DFT results

With r2SCAN+D3(BJ), we obtain for TaInO₄ (space group C2/m) (+1.5% strain applied along the [010] axis) a static dielectric constant of 16.3. With PBEsol, we obtain for LiYS2 (space group I41/amd) (-0.8% biaxial strain in the (001) plane) a static dielectric constant of 20.3. Calculations on CN (space group Pnnm) with r2SCAN+D3(BJ) yield a static dielectric constant of 6.5. With r2SCAN, we obtain for ZnBaBO₃F (space group P6̄) (biaxially strained by +1% in the (112̄0) plane) a static dielectric constant of 10.4.